DFT results

- Al6P2AsSb3 (P3m1), +3% biaxial strain in the (11-20) plane: vdW-DF3-opt2 energy relative to the unstrained cell 18.00 meV/atom, mean in-plane stress, positive in tension 3.700 GPa
- ZrSi2-type hafnium digermanide, +1% uniaxial strain along [001]: MACE-MPA-0 (machine-learned potential) energy relative to the unstrained cell 0.924 meV/atom, uniaxial stress, positive in tension 1.669 GPa
- tetragonal V4GaGe (P4/mmm, tetragonal), -1% biaxial strain in the (001) plane: SevenNet-l3i5 (machine-learned potential) energy relative to the unstrained cell 2.069 meV/atom, mean in-plane stress, positive in tension -2.414 GPa
- trigonal Cu2Al3 (P-3m1, trigonal), +2.4% shear strain between [11-20] and [0001]: EAM (force field) energy relative to the unstrained cell 2.565 meV/atom, shear stress 2.464 GPa
- rhombohedral Ba2La4SO7 (R3m, rhombohedral), +1.5% biaxial strain in the (0001) plane: DFT (PBEsol) energy relative to the unstrained cell 4.306 meV/atom, mean in-plane stress, positive in tension 2.159 GPa
- 2H-SnS2 (P-3m1), -2% uniaxial strain along [1-100]: rev-vdW-DF2 energy relative to the unstrained cell 3.358 meV/atom, uniaxial stress, positive in tension -2.277 GPa
- tetragonal bismuth oxyselenide (I4/mmm, tetragonal), +1.5% biaxial strain in the (110) plane: DFT (PBEsol) energy relative to the unstrained cell 3.867 meV/atom, mean in-plane stress, positive in tension 2.395 GPa
- monoclinic SnGeSi (C2/m, monoclinic), -2.4% biaxial strain in the (100) plane: GFN1-xTB (tight binding) energy relative to the unstrained cell 10.75 meV/atom, mean in-plane stress, positive in tension -2.629 GPa
- tetragonal LaLuCu2O2Se2 (P4mm, tetragonal), +2% biaxial strain in the (100) plane, other dimensions held: DFT (PBEsol) energy relative to the unstrained cell 8.040 meV/atom, mean in-plane stress, positive in tension 3.757 GPa
- tetragonal GaAl3N4 (P-4m2, tetragonal), -1.2% biaxial strain in the (001) plane: PET-OMAD-S+D3(BJ) (machine-learned potential) energy relative to the unstrained cell 2.618 meV/atom, mean in-plane stress, positive in tension -3.377 GPa
- NiAs-type AuSn, -0.5% uniaxial strain along [11-20]: r2SCAN meta-GGA (remark: doubtful: the k-mesh, or the interpolation on it, may be too coarse) energy relative to the unstrained cell 0.015 meV/atom, uniaxial stress, positive in tension -0.106 GPa
- magnesium metasilicate post-perovskite, +2% uniaxial strain along [010]: DFT (PBEsol) energy relative to the unstrained cell 3.823 meV/atom, uniaxial stress, positive in tension 7.455 GPa
- rhombohedral CaAgSeCl (R-3m, rhombohedral), +3% biaxial strain in the (0001) plane, other dimensions held: rVV10 energy relative to the unstrained cell 13.78 meV/atom, mean in-plane stress, positive in tension 2.768 GPa
- orthorhombic Ga3Al2P3Sb2 (Imm2, orthorhombic), -1% biaxial strain in the (001) plane: r2SCAN+D3(BJ) energy relative to the unstrained cell 1.786 meV/atom, mean in-plane stress, positive in tension -1.256 GPa
- β-indium monoselenide, -1% uniaxial strain along [11-20]: rVV10 energy relative to the unstrained cell 0.436 meV/atom, uniaxial stress, positive in tension -0.450 GPa
- triclinic ZnGa2STe2Se (P1, triclinic), +1.6% biaxial strain in the (100) plane: DFT (PBEsol) energy relative to the unstrained cell 2.839 meV/atom, mean in-plane stress, positive in tension 1.072 GPa
- L10 VIr (P4/mmm), +1% biaxial strain in the (100) plane, other dimensions held: MACE-MPA-0 (machine-learned potential) energy relative to the unstrained cell 5.205 meV/atom, mean in-plane stress, positive in tension 5.826 GPa
- monoclinic lead chloride (P2_1/m, monoclinic), +1.5% biaxial strain in the (100) plane: SevenNet-l3i5 (machine-learned potential) energy relative to the unstrained cell 1.256 meV/atom, mean in-plane stress, positive in tension 0.425 GPa
- trigonal In2AlN3 (P3m1, trigonal), -1.5% uniaxial strain along [0001]: AM05 energy relative to the unstrained cell 2.661 meV/atom, uniaxial stress, positive in tension -3.978 GPa
- trigonal InGaSTe (P-3m1, trigonal), -1.5% biaxial strain in the (0001) plane, other dimensions held: BEEF-vdW energy relative to the unstrained cell 3.310 meV/atom, mean in-plane stress, positive in tension -1.084 GPa
- monoclinic MgHg2S3 (Cc, monoclinic), +2.4% uniaxial strain along [010]: MACE-MPA-0 (machine-learned potential) energy relative to the unstrained cell 2.159 meV/atom, uniaxial stress, positive in tension 1.124 GPa
- orthorhombic GaAlNAs (P222_1, orthorhombic), +1% biaxial strain in the (010) plane: DFT (PBEsol) energy relative to the unstrained cell 1.439 meV/atom, mean in-plane stress, positive in tension 1.363 GPa
- rhombohedral Zn3Al2S5Se (R3, rhombohedral), -1.5% biaxial strain in the (0001) plane: r2SCAN meta-GGA energy relative to the unstrained cell 3.206 meV/atom, mean in-plane stress, positive in tension -1.654 GPa
- In2AlP2As (P3m1), -1.5% biaxial strain in the (0001) plane: DFT (PBEsol) energy relative to the unstrained cell 5.168 meV/atom, mean in-plane stress, positive in tension -2.270 GPa